First-principles data

Task: estimate the rev-vdW-DF2 result for the cyclo[C(CHCH)CHCHCHCH] surface species on rhodium (100).
Answer: sum of net atomic Bader charges over the adsorbate -0.41 e, Δφ on adsorption at 1.16 nm² per adsorbate -0.83 eV and highest unscaled harmonic adsorbate frequency ω_max 3083 cm-1

Task: estimate the rev-vdW-DF2 result for Mo((CH3)3CN)2Cl2 adsorbed on Mo(110) precovered with 6.8 Cl per nm² (slab area 1.75 × 10⁻¹⁴ cm² per cell) (remark: a ligand has nearly left the adsorbed molecule).
Answer: sum of net atomic Bader charges over the adsorbate -0.92 e, work function change upon adsorption, ΔΦ -0.48 eV and highest unscaled harmonic adsorbate frequency ω_max 3062 cm-1